According to r2SCAN+rVV10, Cs₂PaNpS₄ (P2/m) has a states at the Fermi level per eV per atom of its element (Pa 6d) of 0.38, a states at the Fermi level per eV per atom of its element (Pa 5f) of 1.38, a states at the Fermi level per eV per atom of its element (Np 6d) of 0.53, a states at the Fermi level per eV per atom of its element (Np 5f) of 0.27 and a states at the Fermi level per eV per atom of its element (S 3p) of 0.034. At the DFT (r2SCAN) level, Y₂IrAs (Amm2) shows a states at the Fermi level per eV per atom of its element (Y 4d) of 0.15, a states at the Fermi level per eV per atom of its element (Ir 5d) of 0.33, a states at the Fermi level per eV per atom of its element (As 4s) of 0.010 and a states at the Fermi level per eV per atom of its element (As 4p) of 0.21. According to DFT (r2SCAN), Rh₄Pd₂Sn₂B (I4/mmm) has a states at the Fermi level per eV per atom of its element (Rh 4d) of 1.20, a states at the Fermi level per eV per atom of its element (Pd 4d) of 0.76, a states at the Fermi level per eV per atom of its element (Sn 5s) of 0.029, a states at the Fermi level per eV per atom of its element (Sn 5p) of 0.034 and a states at the Fermi level per eV per atom of its element (B 2p) of 0.025. At the DFT (r2SCAN) level, PtCuZn₄ (C2/m) shows a states at the Fermi level per eV per atom of its element (Pt 5d) of 0.21, a states at the Fermi level per eV per atom of its element (Cu 3d) of 0.090 and a states at the Fermi level per eV per atom of its element (Zn 3d) of 0.007. At the DFT (r2SCAN) level, Rh₃In₂Sn (P3̄m1) shows a states at the Fermi level per eV per atom of its element (Rh 4d) of 0.91, a states at the Fermi level per eV per atom of its element (In 5s) of 0.072, a states at the Fermi level per eV per atom of its element (In 5p) of 0.26, a states at the Fermi level per eV per atom of its element (Sn 5s) of 0.11 and a states at the Fermi level per eV per atom of its element (Sn 5p) of 0.31. At the DFT (r2SCAN) level, Y2Pd3Ga5 (Cmc21) shows a states at the Fermi level per eV per atom of its element (Y 4d) of 0.57, a states at the Fermi level per eV per atom of its element (Pd 4d) of 0.18, a states at the Fermi level per eV per atom of its element (Ga 4s) of 0.048 and a states at the Fermi level per eV per atom of its element (Ga 4p) of 0.34. At the DFT (r2SCAN) level, Zr₅GaBi₃ (P6₃/mcm) shows a states at the Fermi level per eV per atom of its element (Zr 4d) of 0.59, a states at the Fermi level per eV per atom of its element (Ga 4s) of 0.015, a states at the Fermi level per eV per atom of its element (Ga 4p) of 0.11, a states at the Fermi level per eV per atom of its element (Bi 6s) of 0.014 and a states at the Fermi level per eV per atom of its element (Bi 6p) of 0.085. At the DFT (r2SCAN) level, Ti₄Zn₂O (Fd3̄m) shows a states at the Fermi level per eV per atom of its element (Ti 3d) of 0.78, a states at the Fermi level per eV per atom of its element (Zn 3d) of 0.018 and a states at the Fermi level per eV per atom of its element (O 2p) of 0.040. According to r2SCAN+U, NiPtO₄ (I4₁md) has a states at the Fermi level per eV per atom of its element (Ni 3d) of 0.31, a states at the Fermi level per eV per atom of its element (Pt 5d) of 0.40 and a states at the Fermi level per eV per atom of its element (O 2p) of 0.36. According to DFT (r2SCAN), Mo₂Ir₃B₅ (Imm2) has a states at the Fermi level per eV per atom of its element (Mo 4d) of 0.61, a states at the Fermi level per eV per atom of its element (Ir 5d) of 0.45 and a states at the Fermi level per eV per atom of its element (B 2p) of 0.079. According to DFT (r2SCAN), Bi₃PtO₇ (C222₁) has a states at the Fermi level per eV per atom of its element (Bi 6s) of 0.19, a states at the Fermi level per eV per atom of its element (Bi 6p) of 0.022, a states at the Fermi level per eV per atom of its element (Pt 5d) of 0.46 and a states at the Fermi level per eV per atom of its element (O 2p) of 0.30. According to DFT (r2SCAN), ScZrIr₆ (P4/mmm) has a states at the Fermi level per eV per atom of its element (Sc 3d) of 0.61, a states at the Fermi level per eV per atom of its element (Zr 4d) of 0.67 and a states at the Fermi level per eV per atom of its element (Ir 5d) of 0.87. At the DFT (r2SCAN) level, Pd₂PtAu₉ (P4/mmm) shows a states at the Fermi level per eV per atom of its element (Pd 4d) of 0.22, a states at the Fermi level per eV per atom of its element (Pt 5d) of 0.30 and a states at the Fermi level per eV per atom of its element (Au 5d) of 0.14. According to DFT (r2SCAN), TiTa₂Fe₈Al (P3m1) has a states at the Fermi level per eV per atom of its element (Ti 3d) of 0.80, a states at the Fermi level per eV per atom of its element (Ta 5d) of 0.66, a states at the Fermi level per eV per atom of its element (Fe 3d) of 0.52 and a states at the Fermi level per eV per atom of its element (Al 3p) of 0.36. At the DFT (r2SCAN) level, BaIrSn (P2₁/c) shows a states at the Fermi level per eV per atom of its element (Ba 5d) of 0.29, a states at the Fermi level per eV per atom of its element (Ir 5d) of 0.51, a states at the Fermi level per eV per atom of its element (Sn 5s) of 0.030 and a states at the Fermi level per eV per atom of its element (Sn 5p) of 0.53. According to DFT (r2SCAN), Ba₂Pd₄Zn₃Sn (P4̄m2) has a states at the Fermi level per eV per atom of its element (Ba 5d) of 0.61, a states at the Fermi level per eV per atom of its element (Pd 4d) of 0.25, a states at the Fermi level per eV per atom of its element (Zn 3d) of 0.007, a states at the Fermi level per eV per atom of its element (Sn 5s) of 0.043 and a states at the Fermi level per eV per atom of its element (Sn 5p) of 1.00. According to DFT (r2SCAN), Co₇Ni₅ (Pmm2) has a states at the Fermi level per eV per atom of its element (Co 3d) of 0.89 and a states at the Fermi level per eV per atom of its element (Ni 3d) of 0.85. According to DFT (r2SCAN), TiPd6Tl (P4/mmm) has a states at the Fermi level per eV per atom of its element (Ti 3d) of 0.34, a states at the Fermi level per eV per atom of its element (Pd 4d) of 0.25, a states at the Fermi level per eV per atom of its element (Tl 6s) of 0.026 and a states at the Fermi level per eV per atom of its element (Tl 6p) of 0.11. At the DFT (r2SCAN) level, La6Pt3Ge (P21/m) shows a states at the Fermi level per eV per atom of its element (La 5d) of 1.07, a states at the Fermi level per eV per atom of its element (La 4f) of 0.11, a states at the Fermi level per eV per atom of its element (Pt 5d) of 0.10, a states at the Fermi level per eV per atom of its element (Ge 4s) of 0.022 and a states at the Fermi level per eV per atom of its element (Ge 4p) of 0.32. According to DFT (r2SCAN), Zr2Au6Al (C2/m) has a states at the Fermi level per eV per atom of its element (Zr 4d) of 0.60, a states at the Fermi level per eV per atom of its element (Au 5d) of 0.051 and a states at the Fermi level per eV per atom of its element (Al 3p) of 0.15. At the DFT (r2SCAN) level, Ti₇NiC₅ (Cmcm) shows a states at the Fermi level per eV per atom of its element (Ti 3d) of 0.38, a states at the Fermi level per eV per atom of its element (Ni 3d) of 0.33 and a states at the Fermi level per eV per atom of its element (C 2p) of 0.064. According to DFT (r2SCAN), La2MnPd4As3 (P-4m2) has a states at the Fermi level per eV per atom of its element (La 5d) of 0.62, a states at the Fermi level per eV per atom of its element (La 4f) of 0.096, a states at the Fermi level per eV per atom of its element (Mn 3d) of 0.29, a states at the Fermi level per eV per atom of its element (Pd 4d) of 0.23, a states at the Fermi level per eV per atom of its element (As 4s) of 0.025 and a states at the Fermi level per eV per atom of its element (As 4p) of 0.34. According to r2SCAN+rVV10, CdGa₄Bi₄S (R3m) has a states at the Fermi level per eV per atom of its element (Cd 4d) of 0.00, a states at the Fermi level per eV per atom of its element (Ga 4s) of 0.001, a states at the Fermi level per eV per atom of its element (Ga 4p) of 0.011, a states at the Fermi level per eV per atom of its element (Bi 6s) of 0.00, a states at the Fermi level per eV per atom of its element (Bi 6p) of 0.031 and a states at the Fermi level per eV per atom of its element (S 3p) of 0.001. At the DFT (r2SCAN) level, PdAu₂Zn₆ (Immm) shows a states at the Fermi level per eV per atom of its element (Pd 4d) of 0.15, a states at the Fermi level per eV per atom of its element (Au 5d) of 0.056 and a states at the Fermi level per eV per atom of its element (Zn 3d) of 0.006. According to DFT (r2SCAN), Sc₄Zr₂N₃S₃ (C2/c) has a states at the Fermi level per eV per atom of its element (Sc 3d) of 0.36, a states at the Fermi level per eV per atom of its element (Zr 4d) of 0.64, a states at the Fermi level per eV per atom of its element (N 2p) of 0.043 and a states at the Fermi level per eV per atom of its element (S 3p) of 0.038. According to DFT (r2SCAN), Y₂Pt₆Ge (C2/m) has a states at the Fermi level per eV per atom of its element (Y 4d) of 0.27, a states at the Fermi level per eV per atom of its element (Pt 5d) of 0.25, a states at the Fermi level per eV per atom of its element (Ge 4s) of 0.072 and a states at the Fermi level per eV per atom of its element (Ge 4p) of 0.26. According to DFT (r2SCAN), La2Pt4Sn3Bi (P-4m2) has a states at the Fermi level per eV per atom of its element (Bi 6p) of 0.27. According to DFT (r2SCAN), Mg₆PtZn (I4/mmm) has a states at the Fermi level per eV per atom of its element (Pt 5d) of 0.16 and a states at the Fermi level per eV per atom of its element (Zn 3d) of 0.003. At the r2SCAN+U+rVV10 level, LiMn₅Br₁₂ (C2/m) shows a states at the Fermi level per eV per atom of its element (Mn 3d) of 0.31 and a states at the Fermi level per eV per atom of its element (Br 4p) of 0.44. At the DFT (r2SCAN) level, Y5CuGa4 (P4/mmm) shows a states at the Fermi level per eV per atom of its element (Y 4d) of 0.77, a states at the Fermi level per eV per atom of its element (Cu 3d) of 0.24, a states at the Fermi level per eV per atom of its element (Ga 4s) of 0.045 and a states at the Fermi level per eV per atom of its element (Ga 4p) of 0.30. At the DFT (r2SCAN) level, Mg₂AuGa₈ (P4/mmm) shows a states at the Fermi level per eV per atom of its element (Au 5d) of 0.12, a states at the Fermi level per eV per atom of its element (Ga 4s) of 0.14 and a states at the Fermi level per eV per atom of its element (Ga 4p) of 0.33. According to DFT (r2SCAN), Pd4Ag3Bi (I4/mmm) has a states at the Fermi level per eV per atom of its element (Pd 4d) of 0.26, a states at the Fermi level per eV per atom of its element (Ag 4d) of 0.054, a states at the Fermi level per eV per atom of its element (Bi 6s) of 0.10 and a states at the Fermi level per eV per atom of its element (Bi 6p) of 0.52.